Calculated properties

crystal, case, functional, remark, quadrupole coupling constant C_Q of ¹¹⁵In [MHz], asymmetry parameter η of the electric field gradient tensor
amorphous InGaZnO4 of low density (5.24 g/cm³), "In atom (bonded to 4 O and 1 H; to 6 O without the defect; 2.21 Å from the defect) at an O vacancy holding two H (charge +2; as one H on metal and a hydroxyl; the missing O was bonded to 2 In and 2 Zn; nearest metals Zn at 1.9 Å, Zn at 2.0 Å, In at 2.3 Å, In at 2.7 Å and Ga at 3.5 Å)", r²SCAN, "such values missed their lab check, which had only other elements; a learned potential made the glass", 167, 0.75